1. MoO₂Cl₂* dissociation into MoO₂Cl* and Cl* on Si-terminated Mo₃Si(110) with 14.8 preadsorbed H atoms per nm², simulation cell of 1.35 nm² in the surface plane: rev-vdW-DF2 (remark: the layer rearranges into a higher form than its reference, and a lower one may exist) Mo-Cl distance in the transition state (breaking bond) 3.03 Å, magnitude of the transition state's imaginary frequency (rigid slab) 53 cm-1, net Bader charge on the adsorbate in the transition state -2.39 e, zero-point correction to the forward barrier -0.02 eV